DFT results

With HSE06 + SOC, we obtain for holes in MoSb2O6 in P-1 a Seebeck coefficient at 300 K and a carrier concentration of 1e+18 cm⁻³ of 625 μV/K, a Seebeck coefficient at 300 K and a carrier concentration of 1e+19 cm⁻³ of 427 μV/K, a Seebeck coefficient at 300 K and a carrier concentration of 1e+20 cm⁻³ of 233 μV/K and a Seebeck coefficient at 300 K and a carrier concentration of 1e+21 cm⁻³ of 63 μV/K.